| formula | symmetry | case | method | remark | electron effective mass m* [m₀] |
|---|---|---|---|---|---|
| Cl3 K1 Mn1 | #127 | - | r²SCAN | not the ground state; doubtful | 1.32 |
| Ba1 Na2 Se4 Si1 | #121 | - | PBEsol | - | 0.43 |
| As4 Be1 Mg1 Sn2 | #82 | - | PBEsol | - | 0.05 |
| Mo1 S3 Se1 W1 | #12 | two-dimensional crystal, 2L | r2SCAN+D3(BJ) | - | 0.46 |
| Cu1 La1 Sr1 Te3 | #11 | - | WC | - | 0.46 |
| Ag1 S2 Y1 | #113 | - | PBEsol | - | 0.46 |
| Ca2 Mn3 O16 Re1 | #8 | - | r2SCAN+rVV10 | - | 2.28 |
| Al1 Cl6 Co1 | #5 | - | HSE06 | doubtful | 3.78 |
| Ge1 Pd1 S2 Te1 | #12 | - | HSE06 | - | 0.57 |
| Cd1 Pb1 Se4 Zn2 | #82 | - | r²SCAN | - | 0.30 |
| K2 Na1 O4 Sb1 | #82 | - | LDA | - | 0.46 |
| Ba2 O8 Zr3 | #12 | - | r2SCAN+rVV10 | - | 1.30 |
| I4 Li1 Sc1 | #12 | - | LDA | doubtful | 1.16 |
| Al4 Br1 Cl1 I2 Te4 | #1 | - | r2SCAN+rVV10 | - | 0.39 |
| Al1 Ga1 Se3 | #12 | - | r2SCAN+D4 | doubtful | 0.21 |
| Ag1 O4 V1 Zn1 | #82 | - | HSE06 | doubtful | 0.85 |